Computed values

tetragonal NiAlGe in P4/nmm
functional: r²SCAN
formation enthalpy: -0.3 eV/atom

trigonal LiPtIO6 in P-31c
functional: HSE
theoretical band gap: 3.8 eV

orthorhombic MgGe2Te3 in Immm
functional: r²SCAN+rVV10
mean energy of the filled tellurium 5p states measured from the valence band edge: -2.97 eV

trigonal Ti3NbSn2 in P-3m1
functional: r²SCAN
maximum ρλ over the transport axes: 36.6 ×10⁻¹⁶ Ω m²